Within PBE0-D3(BJ)//ωB97X-D3(BJ), gaseous MoCpCl(CO)2 (name: dicarbonylchloro(cyclopentadienyl)molybdenum) (remark: not checked against measurements; a ground state's spin is unsure) is found to have a vertical IP of 7.43 eV, a first adiabatic ionization energy of 7.11 eV, an electron affinity (vertical) of 1.89 eV and an adiabatic electron affinity of 2.20 eV.
the aqueous equilibrium [Ru(H2O)6]³⁺ + CH3S⁻ ⇌ [Ru(CH3S)(H2O)5]²⁺ + H2O (ligand, in any protonation state: methanethiolate) was studied in PBE0-D3(BJ)/SMD//B3LYP-D4 with no outer waters (remark: the same calculation in ωB97M-V/SMD missed its lab check; the method's mean absolute error on like measurements is 8.8 log units), where its log10 of the association constant at 25 °C equals 39.2.
Within HISS, a carbon interstitial (C_i) in 4H-silicon carbide (P63mc) (total magnetic moment 1 μB for q = +1 and 2 μB for q = 0) (remark: the spin is unsure; such values missed their lab check) is found to have a Franck–Condon shift dFC in charge state +1, from the geometry of charge state 0 of 0.50 eV, a S (q = +1, from the q = 0 geometry) of 6.6, an effective phonon frequency ħΩ for charge state +1 in the +1/0 configuration coordinate diagram of 71 meV, a Franck–Condon shift dFC in charge state 0, from the geometry of charge state +1 of 0.53 eV, a S (q = 0, from the q = +1 geometry) of 6.6 and an effective phonon frequency ħΩ for charge state 0 in the +1/0 configuration coordinate diagram of 75 meV.
An O atom (of a hydroxyl; neighbours In at 2.19 Å (which has 6 O), In at 2.20 Å (6 O); H at 0.983 Å; 0.98 Å from the defect) at interstitial H (charge +1; as a hydroxyl; nearest metals In at 2.4 Å, In at 2.8 Å, In at 2.8 Å, In at 2.9 Å and Ga at 3.0 Å) in amorphous InGaZnO_x (In/Ga/Zn molar ratio 4/1/1) was studied in r2SCAN with half a core hole (remark: such values missed their lab check; a learned potential made the glass), where its shift in the O K-edge absorption threshold with respect to the same atom without the defect equals 2.02 eV and its O K-edge XAS spectral centroid relative to that of the same atom in the absence of the defect equals 1.29 eV.
the (413) TB in C11b MoSi2 was studied in r²SCAN, where its d_min(Mo-Mo) equals 2.99 angstrom, its closest Mo-Si approach equals 2.46 angstrom and its d_min(Si-Si) equals 2.34 angstrom.
Within rev-vdW-DF2, CHCHCC adsorbed on Ru(10-15) (remark: this method missed its lab check) is found to have a formation energy w.r.t. CH4(g) + H2(g) of 3.55 eV.
Ethanethiol adsorbed on a-SiO2 with a surface OH coverage of 4.1 per nm² (supercell area of 1.45 nm²) was studied in ωB97M-V//r2SCAN+rVV10 (remark: not checked against measurements; one patch of a glass that a learned potential made; the slab has a lower form), where its E_ads of the molecule (negative = bound) equals -0.79 eV.
Within r2SCAN+rVV10, polar orthorhombic (Pca21) Hf0.5Zr0.5O2 with Lu on 12.5% of the cation sites and Ta on 12.5% of the cation sites (cell and ions relaxed to zero stress, single Hf12Zr12Lu4Ta4O64 SQS cell) (remark: not checked against measurements) is found to have a bulk modulus (Voigt–Reuss–Hill average) of 210 GPa and a Hill average of the shear modulus, μH of 111 GPa.
Within r²SCAN, H at a vacancy trap on the Ir sublattice of tetragonal iridium oxide (P42/mnm) (H adjacent to 1 O) is found to have a d_min(H-O) of 0.98 angstrom, a H distance to the closest unrelaxed O site (occupied sites only) of 0.96 angstrom and a d(H–nearest vacant Ir site) of 1.1 angstrom.
Within r2SCAN + T-matrix and Boltzmann transport, a zinc interstitial (Zn_i) in gallium phosphide (+2 charge state, 1 × 10²⁰ defects per cm³, excluding phonon scattering by free carriers) (remark: this method missed its lab check on dopants that give free carriers; the defect's scattering is probably a little low) is found to have a thermal conductivity (lattice part, 200 K) of 55.8 W/mK, a thermal conductivity (lattice part, 400 K) of 30.4 W/mK and a thermal conductivity (lattice part, 600 K) of 21.8 W/mK.
Within HSE06-D3(BJ)//r2SCAN+rVV10, the reaction [C5HF6O2]* + MoCl5 → Cl* + [C5HF6O2]MoCl4 at a full inhibitor layer of hexafluoroacetylacetone (enol) (bound by Hhfac + NH2* → C5HO2F6* + NH3; 1.7 per nm²) on amorphous Si3N4 film surface with NH2 and NH site densities of 4.3 and 4.3 nm⁻², respectively (supercell area of 1.16 nm²) (remark: not checked against measurements; a higher saddle may lie on the way; its edge-sharing tetrahedra may be unusually reactive; its electronic state is in doubt; one patch of a glass that a learned potential made; the slab has a lower form) is found to have an activation barrier from the adsorbed state of 2.45 eV.
Within r²SCAN, cubic calcium fluoride (Fm-3m) (cubic fluorite, shear plane (111), shear direction [11-2], all other σij = 0) (remark: past the first instability in r2SCAN) is found to have a relative change in shear-plane spacing at 17.5% shear strain of 0.7 %, a relative change in shear-plane spacing at 21% shear strain of 1.0 %, a relative change in shear-plane spacing at 24.5% shear strain of 0.9 %, a relative change in shear-plane spacing at 25.4% shear strain of 0.7 %, a relative change in shear-plane spacing at 26.2% shear strain of 0.7 % and a relative change in shear-plane spacing at 27.1% shear strain of 0.6 %.